First-principles data

Formula	Symmetry	System	experiment	Method	Remark	Result
LiNa3O4	Amm2, No. 38	-	-	r2SCAN	-	volume 13.3 Å³ per atom
Cd2GeSe4	I-42m, No. 121	(101) face, 15.7 Å film	-	HISS	-	electron affinity 4.02 eV
Zn2CoLa6	P-62m, No. 189	copper at the zinc position (Cu_Zn), 1 in 6	-	PET-MAD-S 1.6 (machine-learned potential)	-	substitution energy 0.49 eV
Ruddlesden-Popper ZrBa2O4	-	silver at the zirconium position (Ag_Zr), 1 in 5	-	r²SCAN+rVV10	-	substitution energy 11.81 eV
Sr4RhAg2	C2/m	(110) surface, 13.2 Å film	-	HSE06	doubtful: it includes the strain energy of another functional's geometry	surface energy 0.57 J/m²
ZnHgSTe	Cm, No. 8	-	-	HSE06	-	energy of formation -0.43 eV per atom
Y6C2N	C2/m	-	-	BEEF-vdW	doubtful: it includes the strain energy of another functional's geometry	energy of formation -0.60 eV per atom
In3P2Sb	Cmc2_1, No. 36	-	-	r2SCAN	-	calculated band gap 0.32 eV
In3GaAs2SbP	C2	-	-	HSE06	doubtful: it includes the strain energy of another functional's geometry	energy of mixing from In3GaAs2Sb2 and In3GaAs2P2 in the Pmm2 structure 7.057 meV/atom
ScKO2	P6_3/mmc, No. 194	(11-20) face, 8.0 Å film	-	r2SCAN	-	surface energy 1.13 J/m²
AlB3As4	R3m, No. 160	(11-20) face, 3.5 Å film	-	PBEsol	-	ionization potential 5.51 eV
MnCa2I6	-	silver at the manganese position (Ag_Mn) in a sheet, 1 in 4	-	PBEsol	doubtful: the moment doesn't fit the electron count, so bands are partly filled on this k-mesh	net spin moment of the cell 14.86 μB; largest spin moment on one atom 4.390 μB
CoFe4	Fmmm, No. 69	(001) face, 9.9 Å film	-	BEEF-vdW	-	density of states within about 0.2 eV of the Fermi level 0.856 states/eV per atom; spin polarisation near the Fermi level -59.26 %; largest spin moment on one atom 2.682 μB
ZrPtSi	P63mc	(10-10) surface, 7.3 Å film	-	r2SCAN	-	mean distance to the nearest neighbour 2.540 Å; distance between the film's outermost nuclei 5.841 Å; shortest distance between two atoms 2.367 Å
2H-NbS2	P63/mmc	Mg substituting for Nb, 1 in 8	-	r²SCAN+rVV10	-	lattice constant a 3.364 Å; lattice constant c 11.93 Å; mean distance from the doped site to its 6 nearest neighbours 2.555 Å; change in volume per atom 0.671 %
RhMnBaAsP	C222_1, No. 20	-	-	r2SCAN	doubtful: it includes the strain energy of another functional's geometry	energy of formation -0.81 eV per atom
Al2SrTe4	-	(100) slab, about 12 Å thick (on the ordered crystal's own axes), with Se for the outermost Te	-	HSEsol	-	ionization potential 5.92 eV
ZrIn3	I4/mmm	(100) surface, 6.3 Å film	-	HSE06	-	calculated band gap 0.00 eV
Al4In3As5Sb2	Cm, No. 8	lead at the indium position (Pb_In) (site 2 of 3), 1 in 9	-	LDA	doubtful	net spin moment of the cell 0.000 μB; largest spin moment on one atom 0.000 μB
W3Ta2C5	P-6m2, No. 187	neutral antisite tungsten on the tantalum sublattice (W_Ta), 40-atom cell, from the pure elements	-	r2SCAN	-	defect formation energy 0.07 eV
AlB2-type TiB2	P6/mmm	(10-11) surface, 6.1 Å film	bulk TiB2 (P6/mmm): band gap 0 eV (a metal, no gap)	HSE06	-	calculated band gap 0.00 eV
Mn2PtNi5La4Si8	I-42m, No. 121	-	-	HSE06	-	density of states within about 0.4 eV of the Fermi level 0.363 states/eV per atom; spin polarisation near the Fermi level -0.73 %; largest spin moment on one atom 4.119 μB; energy of mixing from La2Ni3MnSi4 and La2Pt3MnSi4 in the P-4m2 structure -13.20 meV/atom
Sc2CoSi2	P4/mbm	(100) surface, 15.2 Å film	-	PBEsol	-	density of states within about 0.2 eV of the Fermi level 0.756 states/eV per atom
GaRhCaSr	-	(11-20) slab, about 11 Å thick (on the ordered crystal's own axes), with In for the outermost Ga	-	PBEsol	-	work function 3.23 eV
NaMoCl6	R-3	neutral Cl interstitial, 32-atom cell	-	PBEsol	-	density of states within about 0.4 eV of the Fermi level 0.457 states/eV per atom; spin polarisation near the Fermi level 62.59 %; net spin moment of the cell 2.998 μB; largest spin moment on one atom 0.891 μB
Ge3STe2	P1, No. 1	phosphorus at the sulfur position (P_S) (site 2 of 2), 1 in 8	-	HSE06	-	calculated widest gap near the Fermi level 0.514 eV; calculated gap between filled and empty levels 0.000 eV
Ba2Ga3Ge	P6/mmm	-	-	PBEsol	-	energy of formation -0.55 eV per atom
Au3PdMn2	Cmmm, No. 65	neutral gold vacancy defect (Vac_Au) (next to 4 Au, 6 Mn and 2 Pd), 36-atom cell, from the pure elements	-	r²SCAN+rVV10	doubtful: it includes the strain energy of another functional's geometry	defect formation energy 1.48 eV
LaPbSbO6	P312	(11-20) surface, 5.5 Å film	-	HISS	doubtful: it includes the strain energy of another functional's geometry	surface energy 1.11 J/m²
Pt2YMg4	P4_2/mnm, No. 136	(001) face, 6.7 Å film	-	r2SCAN	-	surface energy 1.17 J/m²
PdPt6Mg	Fm-3m, No. 225	aluminum at the magnesium position (Al_Mg), 1 in 4	-	HSE06	-	substitution energy -0.30 eV
TiWC2	P31m, No. 157	tantalum at the titanium position (Ta_Ti) (3-fold site), 1 in 9	-	BEEF-vdW	-	density of states within about 0.4 eV of the Fermi level 0.465 states/eV per atom